crystal & system & method & remark & ΔE relative to the polar Pca2_1 film [meV per formula unit] \\
\hline
HfO2 in the antipolar Pbca structure with a cation-site Ce doping level of 6.25% & epitaxial constraint: polar phase (111), biaxial strain -2%, orientation of lowest energy for this phase, 1 SQS, Hf30Ce2O64 & r²SCAN+rVV10 & not checked against measurements & -16.6 \\
t-ZrO2:Sc (P42/nmc) with 6.25% Sc on the cation sublattice and 1.56% charge-compensating V_O on the O sublattice & epitaxial constraint: polar phase (001), biaxial strain -2%, orientation of lowest energy for this phase, 1 SQS, Zr30Sc2O63 & r²SCAN & the same calculation in r2SCAN+rVV10 missed its lab check & 6.3 \\